DFT results

compound & system & theory & remark & result \\
\hline
C54 TiSi2(001) / 4 atomic planes of bcc Ta(110) / C54 TiSi2(001) junction & listed from the bottom up, matched at 4:10:4 surface cells, strained by up to 1.2%, each crystal's close-packed rows turned from the last one's by 4° then 4°, with a the shortest axis and c the longest & r2SCAN & an idealized interface & net charge per unit area of the bottom TiSi$_2$ from Bader analysis -2.3 e/nm²; net charge per unit area of the Ta from Bader analysis 4.7 e/nm²; net Bader charge per area σ$_{Bader}$ of the upper TiSi$_2$ -2.3 e/nm² \\
C54 TiSi2(001) / CsCl-type IrAl(110) junction & listed from the bottom up, matched at 5:8 surface cells, strained by up to 1.2%, each crystal's close-packed rows turned from the last one's by 23°, with a the shortest axis and c the longest & r2SCAN & an idealized interface & net charge per unit area of the bottom TiSi$_2$ from Bader analysis 3.6 e/nm²; net Bader charge per area σ$_{Bader}$ of the upper IrAl -3.6 e/nm² \\